vdW-DF3-opt1 predicts that LaNiAgSi2 (space group P4/nmm, No. 129) has a near-Fermi-level density of states (DOS, window half-width ≈ 0.2 eV) of 0.363 states/eV per atom.
r2SCAN gives an aluminum substitutional on platinum in NbSnPtS6 (space group P3m1, No. 156) (substituted fraction x = 1/4) (remark: doubtful: it includes the strain energy of another functional's geometry) a substitution energy of -1.1 eV.
r²SCAN+rVV10 gives an yttrium substitutional on strontium (15-fold site) in Sr2GeO4 (space group Ama2, No. 40) (substituted fraction x = 1/8) a total spin magnetic moment of the cell of 1 μ_B and a largest local magnetic moment (spin contribution) of 0.186 μ_B.
HSE12s predicts that the (110) FeAs4 surface (space group C2/m, No. 12) (10.5 Å thick layer) (remark: doubtful: it includes the strain energy of another functional's geometry) has a surface energy per unit area of 1.7 J m⁻².
PBEsol gives a hafnium substitutional on calcium in Ca2YCu4Ge4 (space group C2/m, No. 12) (substituted fraction x = 1/6) a substitution energy of -0.4 eV.
N12 predicts that a nanosheet of ZrS2 (space group R-3m, No. 166) (5 layers thick) has an electron effective mass m* of 0.52 m₀.
HSE06 predicts that the (100) In2AlPAs2 surface (space group I-4m2, No. 119) (6.2 Å thick layer) has a calculated E_gap of 1.0 eV.
HSE06 predicts that a neutral vacant zinc site (next to 2 Pd and 10 Zn) in PdZn5 (space group P-62m, No. 189) (36 atoms per supercell) has a near-Fermi-level density of states (DOS, window half-width ≈ 0.4 eV) of 0.234 states/eV per atom.
PBEsol predicts that Ir substituting for Rh in RhCo4Al5 (space group P4/mmm) (1 in 4) has a near-Fermi-level density of states (DOS, window half-width ≈ 0.4 eV) of 0.464 states/eV per atom, a DOS spin polarization near EF of 1.37 %, a total spin magnetic moment of the cell of 0.261 μ_B and a largest local magnetic moment (spin contribution) of 0.052 μ_B.
LDA gives tetragonal MoO2 a magnetization M of 0.5 Bohr magnetons per atom.
PBEsol gives the (0001) Au3Sb2 surface (space group P-3m1, No. 164) (8.2 Å thick layer) a surface energy per unit area of 1.1 J m⁻².
PBEsol+DMFT gives a gallium substitutional on silicon in YMo2Si2C (space group P4/mmm, No. 123) (substituted fraction x = 1/16) a largest long-lived d-shell local moment in the paramagnetic state of 0.141 μ_B and a largest instantaneous d-shell magnetic moment of 1.719 μ_B.
SG4 gives a neutral vacant zirconium site (6-fold site) in 312 MAX phase Zr3C2Sn (36-atom supercell, referenced to the pure elements) (remark: doubtful: it includes the strain energy of another functional's geometry) a formation enthalpy of 7.9 eV.
HISS gives the (11-20) CsAuF6 surface (space group R-3, No. 148) (4.0 Å thick layer) a calculated lowest direct bandgap of 5.541 eV.
PBEsol gives CuMn5S8 (space group I-4m2, No. 119) a near-Fermi-level density of states (DOS, window half-width ≈ 0.4 eV) of 0.669 states/eV per atom, a DOS spin polarization near EF of -31.60 % and a largest local magnetic moment (spin contribution) of 3.306 μ_B.
PBEsol+DMFT gives the (100) HfVGe surface (space group P4/nmm, No. 129) (3.7 Å thick layer) a largest long-lived d-shell local moment in the paramagnetic state of 0.705 μ_B, a largest instantaneous d-shell magnetic moment of 2.069 μ_B and a mass enhancement factor of 1.356.
r2SCAN predicts that an antimony substitutional on tellurium (3-fold site) in BiTeO4 (space group P1, No. 1) (substituted fraction x = 1/8) has a substitution energy of 0.2 eV.
r2SCAN gives the (010) surface of Ni3AgSn2Bi (space group Cm) (4.2 Å film) a surface energy per unit area of 0.9 J m⁻².
LDA predicts that a neutral vacant gallium site (5-fold site) in Ca2CuGa3Al4 (space group P-4m2, No. 115) (30 atoms per supercell) has a near-Fermi-level density of states (DOS, window half-width ≈ 0.4 eV) of 0.333 states/eV per atom.
r2SCAN predicts that a neutral Ca vacancy in CaAgAl6 (space group P4/mmm) (32-atom cell, from the pure elements) has a formation enthalpy of 2.7 eV.
HSE06 gives the (010) double perovskite La2NiTiO6 surface (8.3 Å thick layer) a calculated E_gap of 3.9 eV.
LDA gives ordered Ta0.5Nb0.5MoS4 (space group Pmm2, No. 25) a near-Fermi-level density of states (DOS, window half-width ≈ 0.4 eV) of 0.371 states/eV per atom.
r2SCAN gives a (100) slab of Ir8Rh (parent-cubic {110} orientation, thickness of about 8 Å, with replacement of the outermost iridium by gold) a work function φ of 5.2 eV.
r2SCAN predicts that Ti2CO (space group P4/mmm) has a calculated E_gap of 0.0 eV.